DFT results

* Pt5InSi [No. 123]: r²SCAN absorptive part of the interband relative permittivity at 0.5 eV 35, absorptive part of the interband relative permittivity at 0.75 eV 32, absorptive part of the interband relative permittivity at 1 eV 30, absorptive part of the interband relative permittivity at 1.25 eV 47, absorptive part of the interband relative permittivity at 1.5 eV 37, absorptive part of the interband relative permittivity at 2 eV 25
* FeSnF4 [No. 14]: r2SCAN+U Fe-site V_zz 15.0 ×10²¹ V/m², η_Q(Fe) 0.58, Sn-site V_zz 5.43 ×10²¹ V/m², η_Q(Sn) 0.74
* ZrVCo2 [No. 62]: r²SCAN average atomic basin volume of zirconium from Bader analysis 13.6 Å3, average atomic basin volume of vanadium from Bader analysis 11.0 Å3, average atomic basin volume of cobalt from Bader analysis 15.5 Å3
* Na2AuSbCl6 [P1]: r2SCAN+rVV10 Sb-site V_zz 6.02 ×10²¹ V/m², η_Q(Sb) 0.91, magnitude of the Sb quadrupole coupling constant 79.1 MHz, highest ν_NQR(Sb) 21.2 MHz
* K3Na3PbI8 [No. 166]: r2SCAN+rVV10 E above hull 9 meV per atom, cohesive energy 2.80 eV atom⁻¹, D_calc 3.93 g/cc, SOC-corrected formation energy -1.376 eV atom⁻¹
* Ca2NbIr3 [No. 194]: r²SCAN Nb–Ir nearest-neighbor distance 2.64 angstrom, shortest Ca–Ca bond length 2.92 angstrom
* AuAlTe2 [P1]: HSE computed band gap 1.59 eV
* La2MnPt4Si3 [No. 115]: r²SCAN La 5d projected DOS at the Fermi level (states/eV per La atom) 0.60, La 4f projected DOS at the Fermi level (states/eV per La atom) 0.068, Mn 3d projected DOS at the Fermi level (states/eV per Mn atom) 0.34, Pt 5d projected DOS at the Fermi level (states/eV per Pt atom) 0.26, Si 3p projected DOS at the Fermi level (states/eV per Si atom) 0.32
* LiInGeO4 [No. 62]: r2SCAN shifted to the HSE06 gap index of refraction for a-polarized light (589 nm) 1.84, refractive index for 589 nm light polarised parallel to the b-axis 1.81, refractive index at 589 nm for light polarized along c 1.85
* Ag2GeTeO6 [No. 146]: r2SCAN+SOC r2SCAN+SOC band gap 0.80 eV
* Pd8In2Sn [No. 71]: r²SCAN volume 16.9 Å^3/atom
* Tl2HfBr5Cl [No. 107]: r2SCAN+rVV10 effective mass of electrons 1.40 m₀
* C10H26Cl2N6NiO8 [No. 2]: r2SCAN+rVV10 energy offset ΔE to the next same-spin valence band 0.09 eV, ΔE to VB top of opposite spin 0.23 eV
* Ba2AuTeSe5 [No. 36]: r2SCAN+rVV10 E_f -1.06 eV atom⁻¹
* Ba2La2Bi2P [No. 139]: r2SCAN+rVV10 computed electronic band gap E_g with SOC included 0.00 eV
* RhPdSn2 [Pmc21]: r²SCAN R(450 nm) 51 %, R(550 nm) 54 %, R(633 nm) 57 %, R(650 nm) 57 %
* Rh3Se8 [No. 148]: r²SCAN Bader partial charge averaged over Rh sites 0.28 e, Bader partial charge averaged over Se sites -0.10 e
* Rh8Pt2Sn [C2/m]: r²SCAN absorptive part of the interband relative permittivity at 3 eV 14, absorptive part of the interband relative permittivity at 5 eV 4.9
* MnRh4CuAl2 [P4/mmm]: r²SCAN 3p orbital population per Al atom (occupied states) 2.2, mean energy of the filled aluminum 3p states measured from the Fermi level -3.76 eV
* α-Gd2NCl3: r²SCAN Gd–N nearest-neighbor distance 2.27 angstrom, Gd–Cl nearest-neighbor distance 2.77 angstrom
* Tl4HgCl4 [I4/m]: r2SCAN+SOC SOC-induced valence-band spin splitting 0.00 meV, valence-band spin-splitting coefficient α 0.00 eV Å, spin splitting Δ_CB 0.00 meV, SOC-induced spin-splitting parameter α (conduction band) 0.00 eV Å
* Ta6Nb5 [No. 12]: r²SCAN E_f 0.00 eV atom⁻¹
* HfPd7 [Fm-3m]: r²SCAN E_f -0.44 eV atom⁻¹
* IrPSe [Pbca]: r²SCAN 5d orbital population per Ir atom (occupied states) 7.9, VBM-referenced center of mass of the occupied Ir 5d partial DOS -2.91 eV, 3p orbital population per P atom (occupied states) 3.3, VBM-referenced center of mass of the occupied P 3p partial DOS -4.16 eV, 4p orbital population per Se atom (occupied states) 4.3, VBM-referenced center of mass of the occupied Se 4p partial DOS -4.03 eV